Within optB88-vdW//r²SCAN+rVV10, tris(dimethylamino)silane adsorbed on amorphous SiO$_2$ film surface with an areal OH density of 4.1/nm² (1.45 nm² cell) (remark: not checked against measurements; one patch of a glass that a learned potential made; the slab has a lower form) is found to have a non-dissociative adsorption energy (negative if bound) of -1.51 eV.
Within optB88-vdW//r²SCAN+rVV10, trimethylaluminium adsorbed on a full inhibitor layer of (dimethylamino)trimethylsilane (bound by SiMe3(NMe2) → SiC5H14N* + ½ H2; 2.0 per nm²), less one molecule per cell, on bare W(110) (1.48 nm² cell) (remark: not checked against measurements) is found to have a non-dissociative adsorption energy (negative if bound) of -1.82 eV.
Bis(cyclopentadienyl)ruthenium adsorbed on a full inhibitor layer of butanal (bound by butanal → C4H7O* + ½ H2; 3.8 per nm²), less one molecule per cell, on bare (0001) face of ruthenium (1.57 nm² cell) was studied in optB88-vdW//r²SCAN+rVV10 (remark: not checked against measurements), where its non-dissociative adsorption energy (negative if bound) equals -1.02 eV.
Trichloro(cyclopentadienyl)hafnium adsorbed on a full inhibitor layer of acetylacetone (enol) (bound by Hacac + NH2* → C5H7O2* + NH3; 3.4 per nm²), less one molecule per cell, on amorphous Si$_3$N$_4$ with surface densities of 4.3 NH$_2$ and 4.3 NH per nm² (1.16 nm² cell) was studied in r²SCAN+rVV10 (remark: not checked against measurements; one patch of a glass that a learned potential made; the slab has a lower form), where its non-dissociative adsorption energy (negative if bound) equals -1.04 eV.